aluminium oxide (No. 14), (001) surface, 10.1 Å film / DFT-PBEsol / electron affinity: 5.02 eV [measured: Al2O3 (phase not stated): electron affinity 1 eV]
CoO8Cl2, sulfur at the chlorine position in a sheet, 1 in 6 / r²SCAN+rVV10 (remark: doubtful) / electron affinity: 7.56 eV
Mg2Zn3S4Se (No. 119), (100) surface, 3.9 Å film / r²SCAN+D3(BJ) / electron affinity: 3.16 eV
GaF3 (R-3c), (10-10) surface, 5.8 Å film / DFT-HSE06 / electron affinity: 4.91 eV
Fr2Na3Br5 (No. 12), (010) surface, 7.0 Å film / DFT-HSE06 / electron affinity: 1.80 eV
NaAgF2 (No. 12), (100) surface, 5.4 Å film / HSEsol / electron affinity: 3.05 eV
Cu2ZnBr4 (I-42m), (101) surface, 5.0 Å film / HSEsol / electron affinity: 3.10 eV
SrMn2F6 (C2/m), (010) surface, 6.1 Å film / HSEsol (remark: not the ground state) / electron affinity: 1.62 eV
KCN (Cc), (010) surface, 8.7 Å film / HSE12 / electron affinity: 0.58 eV
W2S3Se (No. 7), 2D form, 1 layer / HSE06+D3 (remark: doubtful) / electron affinity: 3.35 eV
Ge2Bi2Se5 (Cm), (010) surface, 11.5 Å film / DFT-HSE06 / electron affinity: 3.60 eV
InGa2Te3 (No. 12), 2D form, 2 layers / DFT (LDA) / electron affinity: 4.07 eV
Sr2Sb2Te, (101)-oriented film, about 12 Å thick (on the ordered crystal's own axes), with Bi for the outermost Sb / HSEsol+SOC / electron affinity: 2.33 eV
CaLaAsSe (R3m), (11-20) surface, 6.4 Å film / optB88-vdW / electron affinity: 3.36 eV
BeCdZnTe3 (P3m1), (11-20) surface, 8.5 Å film / WC / electron affinity: 3.50 eV
distrontium cerium oxide (No. 55), (010) surface, 10.3 Å film / DFT-PBEsol / electron affinity: 1.92 eV